DFT results

We ran r²SCAN on Cd (Fm-3m) (remark: doubtful) and found that its ⟨vF⟩ is 15.04 10⁵ m/s.